α-cristobalite SiO₂(101) slab bearing 4.9 single silanols (≡Si-OH) per square nanometer of surface, band of the antisymmetric N-C stretch of CH3 bonded to N (mixed with the rock of CH3 bonded to N; the lower in wavenumber of 2 such; one mode per cell) at the reacting site before the step O-Hf(C5H5)(NMe2)2* → O-HfH(C5H5)(NMe2)* + MeN=CH2 (earlier: HfCp(NMe2)3 binds at O-H and loses NMe2 as HNMe2), 1.6 nm² cell by r2SCAN+rVV10 -> average interatomic distance in the bonds that stretch 1.462 Å, axial component of the bond's Cartesian interatomic force constant 19.1 eV/Å², relative weight of the specified vibration in the band 51 %